Ga2O3 in the amorphous phase, Ga atom (neighbours O at 1.83, 1.89, 1.93, 2.02 and 2.07 Å; nearest metal Ga at 2.90 Å; 5.22 Å from the defect) at an O vacancy (charge +1; the missing O was bonded to 3 Ga; nearest metals Ga at 1.9 Å, Ga at 2.3 Å, Ga at 2.5 Å, Ga at 2.7 Å and Ga at 2.9 Å); HSE06 on r²SCAN geometries (remark: not checked against measurements; a learned potential made the glass; the structure isn't a minimum in HSE06; this method's Ga and In couplings were 30 to 70% too small in two measured radicals; the isotropic part lacks core polarization; this form is never the stable one in HSE06); isotropic average Tr(A)/3 of the ⁶⁹Ga hyperfine tensor 43.0 MHz; ⁶⁹Ga hyperfine tensor principal component with the smallest absolute value 41.9 MHz; ⁶⁹Ga hyperfine coupling Ayy (intermediate-magnitude principal value) 42.2 MHz; largest-magnitude principal value of the ⁶⁹Ga hyperfine tensor 44.8 MHz
interstitial H in amorphous In-Zn oxide (In:Zn = 2:1), mean over samples, Fermi level at the conduction band minimum, against ½H2; HSE (remark: a learned potential made the glass; not checked against measurements); minimum formation energy among the sites for charge +1 -1.59 eV; formation energy at the most stable site in charge state -1 (hydride only at charge -1) 0.93 eV
gas-phase ion-pair formation e⁻ + HfCl3(NMe2) → HfCl2(NMe2)⁺ + Cl⁻ + e⁻; r²SCAN-D4//ωB97X-D3(BJ) (remark: not checked against measurements); minimum energy thermochemically required for the reaction at 0 K 8.55 eV
Al in place of Hf at the 180° domain wall on (100) in polar orthorhombic (Pca21) Hf0.5Zr0.5O2, with the tetragonal pattern reversed and the polar layers in register, cations ordered in planes that alternate along c, charge -1, defect at (0, 0, 0) of the non-polar parent's cell, one defect per 51 Å² of wall, wall moving with oxygen crossing the cation plane; PBEsol on r²SCAN+rVV10 geometries (remark: not checked against measurements; the wall slides freely from some places; uncorrected for its images' field, which can attract the wall); Ea for domain-wall motion past the defect (overall, easy direction) 0.372 eV; overall barrier to wall passage through the defect, higher-barrier direction 0.550 eV
elemental silicon (Si) (Fd-3m), lattice Si atom given an initial recoil energy, E_PKA = 20.6 eV, one run, T = 0 K, 144 atoms, CN = 4 (Si), initial velocity along [-0.17 -0.23 1], 39° off the PKA→bonded neighbor vector, impact parameter b = 1.5 Å to Si 1.8 Å ahead; PBEsol on r²SCAN geometries (remark: not checked against measurements); maximum potential energy along the trajectory relative to the perfect crystal 14.75 eV
the reaction acac* → CH3C(CH)O* + CH3CO* on Cu(111), acac: acetylacetonate; RPBE//rev-vdW-DF2; forward barrier Ea,fwd, referenced to the adsorbed reactant 1.49 eV
the reaction RuCp2(g) + 10 (CH3)2NNH2(g) → Ru(s) + 10 CH3NCH2(g) + 10 HCN(g) + 15 H2(g); ωB97M(2) with measured sublimation enthalpies (remark: the same calculation in ωB97M-V missed its lab check); ΔrH(298 K) 12.52 eV
gas-phase electron-impact dissociative ionization e + InH2F → InH2⁺ + F + 2e; B2GP-PLYP-D3(BJ)//ωB97X-D3(BJ) (remark: not checked against measurements); minimum energy thermochemically required for the reaction at 0 K 11.72 eV
bare RuAl(110), N atom (bonded to 2 C and Al) of intact adsorbed Al(NMe2)3, coverage 1.00 per nm²; r²SCAN ΔSCF on r²SCAN+rVV10 geometries (remark: not checked against measurements); core-level N 1s binding-energy shift (relative to N bonded to 2 C and Al in gaseous Al(NMe2)3, after adding the adsorbate-free surface's work function) -0.67 eV; initial-state part of the N 1s shift (relative to N bonded to 2 C and Al in gaseous Al(NMe2)3, after adding the adsorbate-free surface's work function) 1.70 eV; final-state (screening) part of the N 1s shift (relative to N bonded to 2 C and Al in gaseous Al(NMe2)3, after adding the adsorbate-free surface's work function) -2.37 eV
fifth intermediate in the aqueous cleavage of the Si-N bond of Si(NH2)3-NH2 (a cluster model of silicon nitride) by water (helped by acetic acid), 3 further explicit waters, etchant at 1 mol/L, associative path; at this point: adduct; ωB97M-V/SMD//B3LYP-D4; Si–N(leaving group) Wiberg bond index 0.47; charge of the central Si in Knizia's intrinsic atomic orbital scheme 1.73 e; leaving N atom charge (IAO) -0.77 e; Wiberg bond order (WBO) of the new silicon–oxygen bond 0.70
amorphous In-Ga-Zn-O (In:Ga:Zn = 1:1:2), O atom (bonded to 1 In and 3 Zn at 1.95 to 2.11 Å), quenched sample no. 4, free of defects; r²SCAN with semicore states (remark: such values missed their lab check; a learned potential made the glass); C_Q (e²qQ/h) of ¹⁷O -2.78 MHz
neutral As atom interacting with a neutral La atom in vacuum, lowest electronic state found, unrestricted calculation; scalar-relativistic PBE0 (remark: unlike r2SCAN's); net unpaired electron count at an internuclear distance of 1.5 Å 0.00